ScPdSi2 (Cmcm) by r2SCAN meta-GGA => mean Bader charge on scandium atoms 1.59 e, mean Bader charge on palladium atoms -1.34 e, mean Bader charge on silicon atoms -0.13 e
Ba2PtSn (P21/m, No. 11) by r2SCAN meta-GGA => mean Bader charge on barium atoms 1.19 e, mean Bader charge on platinum atoms -1.47 e, mean Bader charge on tin atoms -0.91 e
BaAgFeF7 (Cc, No. 9) by r²SCAN+U => mean Bader charge on silver atoms 1.26 e, mean Bader charge on barium atoms 1.78 e, mean Bader charge on iron atoms 2.14 e, mean Bader charge on fluorine atoms -0.74 e
ordered VW0.25Mo0.75 (Pmmm, No. 47) by r2SCAN meta-GGA => mean Bader charge on vanadium atoms 0.66 e, mean Bader charge on tungsten atoms -0.85 e, mean Bader charge on molybdenum atoms -0.60 e